First-principles data

## Sn–O bond cleavage in Sn(OH)3-OSn(OH)3 (a cluster model of SnO2) by HF in aqueous solution, 1 further explicit water, etchant at 1 mol/L, a path on which the metal first binds the new group
ωB97M-V/SMD//B3LYP-D4 results
remark: this method missed its lab check; the metal has fewer neighbors than in many solids, so may react far more easily than its film; the metal may hold too few waters; ωB97M-V's barriers on metals are below measured ones; forms with a further bridge, which can be much lower, were left out
gas-phase ΔEel part of the activation Gibbs energy at 25 °C: 64.9 kJ/mol
continuum solvation contribution to the Gibbs energy of activation at 25 °C: -14.1 kJ/mol
ΔZPVE term in ΔG‡ (25 °C): 1.5 kJ/mol
thermal enthalpy component of the free energy barrier at 25 °C: -2.5 kJ/mol
entropic component of the activation free energy (−TΔS, 25 °C): 4.4 kJ/mol

## scission by aqueous OH⁻ of the Zr–N bond in a Zr(OH)3-NHZr(OH)3 cluster modeling the oxidized surface of zirconium nitride, 3 further explicit waters, etchant at 1 mol/L, hydrolysis
ωB97M-V/SMD//B3LYP-D4 results
remark: this method missed its lab check; rough, as its top isn't a saddle; the metal has fewer neighbors than in many solids, so may react far more easily than its film; the metal may hold too few waters; ωB97M-V's barriers on metals are below measured ones; forms with a further bridge, which can be much lower, were left out
gas-phase ΔEel part of the activation Gibbs energy at 25 °C: 53.0 kJ/mol
continuum solvation contribution to the Gibbs energy of activation at 25 °C: 2.0 kJ/mol
ΔZPVE term in ΔG‡ (25 °C): -7.9 kJ/mol
thermal enthalpy component of the free energy barrier at 25 °C: 0.8 kJ/mol
entropic component of the activation free energy (−TΔS, 25 °C): -3.1 kJ/mol

## aqueous cleavage of the Ga-O bond of Ga(OH)2(H2O)-OSn(OH)3 (a cluster model of an oxide of In, Ga, Zn or Sn, such as IGZO or ITO) by acid hydrolysis with H3O⁺, 3 further explicit waters, etchant at 1 mol/L, hydrolysis
ωB97M-V/SMD//B3LYP-D4 results
remark: this method missed its lab check; the metal has fewer neighbors than in many solids, so may react far more easily than its film; the metal may hold too few waters; ωB97M-V's barriers on metals are below measured ones; forms with a further bridge, which can be much lower, were left out
gas-phase ΔEel part of the activation Gibbs energy at 25 °C: 38.8 kJ/mol
continuum solvation contribution to the Gibbs energy of activation at 25 °C: 10.3 kJ/mol
ΔZPVE term in ΔG‡ (25 °C): -0.3 kJ/mol
thermal enthalpy component of the free energy barrier at 25 °C: -5.8 kJ/mol
entropic component of the activation free energy (−TΔS, 25 °C): 10.8 kJ/mol

## aqueous-phase rupture of the Si–O linkage by HF in aluminum silicate modeled as the cluster Si(OH)3-OAl(OH)2(H2O), 3 further explicit waters, etchant at 1 mol/L, associative path
ωB97M-V/SMD//B3LYP-D4 results
remark: this method missed its lab check; the metal has fewer neighbors than in many solids, so may react far more easily than its film; the metal may hold too few waters; forms with a further bridge, which can be much lower, were left out
gas-phase ΔEel part of the activation Gibbs energy at 25 °C: 6.2 kJ/mol
continuum solvation contribution to the Gibbs energy of activation at 25 °C: 29.5 kJ/mol
ΔZPVE term in ΔG‡ (25 °C): 9.2 kJ/mol
thermal enthalpy component of the free energy barrier at 25 °C: -8.2 kJ/mol
entropic component of the activation free energy (−TΔS, 25 °C): 21.4 kJ/mol

## Si–H bond oxidation in Si(OH)2F-H by aqueous HO2⁻, 3 further explicit waters, etchant at 1 mol/L, multistep oxidation
ωB97M-V/SMD//B3LYP-D4 results
remark: this method missed its lab check; probably too high, as this functional overestimates saddles with a long O-O bond
gas-phase ΔEel part of the activation Gibbs energy at 25 °C: 52.0 kJ/mol
continuum solvation contribution to the Gibbs energy of activation at 25 °C: 31.9 kJ/mol
ΔZPVE term in ΔG‡ (25 °C): -10.8 kJ/mol
thermal enthalpy component of the free energy barrier at 25 °C: 0.9 kJ/mol
entropic component of the activation free energy (−TΔS, 25 °C): -3.8 kJ/mol

## aqueous cleavage of the Si-H bond of Si-H on the dimer of a nine-atom cage cut from Si(100) and capped with H (a cluster model of silicon) by F⁻, 3 further explicit waters, etchant at 1 mol/L, associative path
ωB97M-V/SMD//B3LYP-D4 results
remark: this method missed its lab check; B3LYP-D4 and ωB97M-V disagree, so the saddle may be misplaced; a lower path may exist
gas-phase ΔEel part of the activation Gibbs energy at 25 °C: 16.8 kJ/mol
continuum solvation contribution to the Gibbs energy of activation at 25 °C: 65.8 kJ/mol
ΔZPVE term in ΔG‡ (25 °C): -1.4 kJ/mol
thermal enthalpy component of the free energy barrier at 25 °C: -6.5 kJ/mol
entropic component of the activation free energy (−TΔS, 25 °C): 71.8 kJ/mol

## aqueous Si-O scission with F⁻ as the etching species (Si(OH)F2-OSi(OH)3 cluster for SiO2), 3 further explicit waters, etchant at 1 mol/L, associative path
ωB97M-V/SMD//B3LYP-D4 results
remark: this method missed its lab check
gas-phase ΔEel part of the activation Gibbs energy at 25 °C: 136.2 kJ/mol
continuum solvation contribution to the Gibbs energy of activation at 25 °C: -65.0 kJ/mol
ΔZPVE term in ΔG‡ (25 °C): -9.5 kJ/mol
thermal enthalpy component of the free energy barrier at 25 °C: -7.2 kJ/mol
entropic component of the activation free energy (−TΔS, 25 °C): 16.8 kJ/mol

## aqueous oxidation of the Si-As bond of SiH2(OH)-AsH2 (a cluster model of arsenic-doped silicon) by HO2⁻, 3 further explicit waters, etchant at 1 mol/L, multistep oxidation
ωB97M-V/SMD//B3LYP-D4 results
remark: this method missed its lab check
gas-phase ΔEel part of the activation Gibbs energy at 25 °C: 14.7 kJ/mol
continuum solvation contribution to the Gibbs energy of activation at 25 °C: 18.6 kJ/mol
ΔZPVE term in ΔG‡ (25 °C): -1.3 kJ/mol
thermal enthalpy component of the free energy barrier at 25 °C: -2.1 kJ/mol
entropic component of the activation free energy (−TΔS, 25 °C): 7.5 kJ/mol

## the aqueous cleavage of the Ge-Si bond of Ge(SiH3)2F-SiH3 (a cluster model of SiGe) by F⁻, 3 further explicit waters, etchant at 1 mol/L, direct path with no adduct
ωB97M-V/SMD//B3LYP-D4 results
remark: this method missed its lab check; ωB97M-V's barriers for Ge and SiGe are far above those from measured etch rates
gas-phase ΔEel part of the activation Gibbs energy at 25 °C: 16.3 kJ/mol
continuum solvation contribution to the Gibbs energy of activation at 25 °C: 77.0 kJ/mol
ΔZPVE term in ΔG‡ (25 °C): -5.5 kJ/mol
thermal enthalpy component of the free energy barrier at 25 °C: -1.8 kJ/mol
entropic component of the activation free energy (−TΔS, 25 °C): 60.2 kJ/mol

## the aqueous cleavage of the Ga-O bond of Ga(OH)2(H2O)-OGa(OH)2(H2O) (a cluster model of Ga2O3) by HCl, 3 further explicit waters, etchant at 1 mol/L, its parts already together, a path on which the metal first binds the new group
ωB97M-V/SMD//B3LYP-D4 results
remark: this method missed its lab check; the metal has fewer neighbors than in many solids, so may react far more easily than its film; the metal may hold too few waters; ωB97M-V's barriers on metals are below measured ones; forms with a further bridge, which can be much lower, were left out
gas-phase ΔEel part of the activation Gibbs energy at 25 °C: 62.7 kJ/mol
continuum solvation contribution to the Gibbs energy of activation at 25 °C: -37.8 kJ/mol
ΔZPVE term in ΔG‡ (25 °C): -0.4 kJ/mol
thermal enthalpy component of the free energy barrier at 25 °C: -2.2 kJ/mol
entropic component of the activation free energy (−TΔS, 25 °C): 4.0 kJ/mol

## HfF3-OSi(OH)3 + OH⁻ reaction in water (Hf–O bond breaking, Hf silicate cluster model), 3 further explicit waters, etchant at 1 mol/L, hydrolysis
ωB97M-V/SMD//B3LYP-D4 results
remark: this method missed its lab check; rough, as its top isn't a saddle; the metal has fewer neighbors than in many solids, so may react far more easily than its film; the metal may hold too few waters; ωB97M-V's barriers on metals are below measured ones; forms with a further bridge, which can be much lower, were left out
gas-phase ΔEel part of the activation Gibbs energy at 25 °C: 54.8 kJ/mol
continuum solvation contribution to the Gibbs energy of activation at 25 °C: 8.7 kJ/mol
ΔZPVE term in ΔG‡ (25 °C): -6.0 kJ/mol
thermal enthalpy component of the free energy barrier at 25 °C: -0.3 kJ/mol
entropic component of the activation free energy (−TΔS, 25 °C): -0.5 kJ/mol

## N(CH3)4⁺-assisted Si–O cleavage by aqueous OH⁻ in the Si(OH)2F-OSi(OH)3 model of SiO2, 3 further explicit waters, etchant at 1 mol/L, its parts already together, associative path
ωB97M-V/SMD//B3LYP-D4 results
remark: this method missed its lab check
gas-phase ΔEel part of the activation Gibbs energy at 25 °C: 41.3 kJ/mol
continuum solvation contribution to the Gibbs energy of activation at 25 °C: -3.3 kJ/mol
ΔZPVE term in ΔG‡ (25 °C): 2.3 kJ/mol
thermal enthalpy component of the free energy barrier at 25 °C: -3.0 kJ/mol
entropic component of the activation free energy (−TΔS, 25 °C): 5.9 kJ/mol

## the aqueous cleavage of the Y-O bond of Y(OH)2(H2O)-OY(OH)2(H2O) (a cluster model of Y2O3) by HF2⁻, 3 further explicit waters, etchant at 1 mol/L, a path on which the metal first binds the new group
ωB97M-V/SMD//B3LYP-D4 results
remark: this method missed its lab check; the metal has fewer neighbors than in many solids, so may react far more easily than its film; the metal may hold too few waters; ωB97M-V's barriers on metals are below measured ones; forms with a further bridge, which can be much lower, were left out
gas-phase ΔEel part of the activation Gibbs energy at 25 °C: 65.5 kJ/mol
continuum solvation contribution to the Gibbs energy of activation at 25 °C: -15.1 kJ/mol
ΔZPVE term in ΔG‡ (25 °C): -5.2 kJ/mol
thermal enthalpy component of the free energy barrier at 25 °C: -0.7 kJ/mol
entropic component of the activation free energy (−TΔS, 25 °C): 0.3 kJ/mol

## the aqueous cleavage of the Si-Si bond of SiH-Si at a corner of a ten-atom cage cut from silicon and capped with H, as on a (111) face (a cluster model of silicon) by F⁻, 3 further explicit waters, etchant at 1 mol/L, associative path
ωB97M-V/SMD//B3LYP-D4 results
remark: this method missed its lab check
gas-phase ΔEel part of the activation Gibbs energy at 25 °C: -55.3 kJ/mol
continuum solvation contribution to the Gibbs energy of activation at 25 °C: 103.5 kJ/mol
ΔZPVE term in ΔG‡ (25 °C): -4.4 kJ/mol
thermal enthalpy component of the free energy barrier at 25 °C: -1.7 kJ/mol
entropic component of the activation free energy (−TΔS, 25 °C): 61.4 kJ/mol

## wet-etch step in which aqueous HF and H3O⁺ together break the Si-O bond of the SiGe oxide model Si(OH)3-OGe(OH)3, 3 further explicit waters, etchant at 1 mol/L, its parts already together, associative path
ωB97M-V/SMD//B3LYP-D4 results
remark: this method missed its lab check
gas-phase ΔEel part of the activation Gibbs energy at 25 °C: -91.0 kJ/mol
continuum solvation contribution to the Gibbs energy of activation at 25 °C: 60.2 kJ/mol
ΔZPVE term in ΔG‡ (25 °C): 22.1 kJ/mol
thermal enthalpy component of the free energy barrier at 25 °C: -6.4 kJ/mol
entropic component of the activation free energy (−TΔS, 25 °C): 71.9 kJ/mol

## H2O2-induced oxidation in water of the Ga–As linkage in a Ga(OH)2(H2O)–AsH2 cluster representing GaAs, 3 further explicit waters, etchant at 1 mol/L, multistep oxidation
ωB97M-V/SMD//B3LYP-D4 results
remark: this method missed its lab check; B3LYP-D4 and ωB97M-V disagree, so the saddle may be misplaced; probably too high, as this functional overestimates saddles with a long O-O bond; the metal has fewer neighbors than in many solids, so may react far more easily than its film; the metal may hold too few waters; ωB97M-V's barriers on metals are below measured ones
gas-phase ΔEel part of the activation Gibbs energy at 25 °C: 159.3 kJ/mol
continuum solvation contribution to the Gibbs energy of activation at 25 °C: -29.6 kJ/mol
ΔZPVE term in ΔG‡ (25 °C): -10.8 kJ/mol
thermal enthalpy component of the free energy barrier at 25 °C: 1.9 kJ/mol
entropic component of the activation free energy (−TΔS, 25 °C): -3.8 kJ/mol